Simulation summary

r²SCAN gives Pd5Te [Cmmm] an a-axis length of 4.136 angstrom, a b of 11.43 angstrom and a c-axis lattice parameter of 4.060 angstrom. r²SCAN predicts that the Y2Ni2Ga(1 0 0) surface [Immm, no. 71] (8.3-Å-thick slab) has an electron work function of 3.53 eV. TASK gives NaCoNi2O6 [C2/m, no. 12] an electron band mass of 3.20 m0. GGA-PBEsol gives a Mn dopant on a Cu site in Cu2ZnGaTe4 [I-42m, no. 121] (substitution level 1/8) a substitutional energy of 0.17 eV.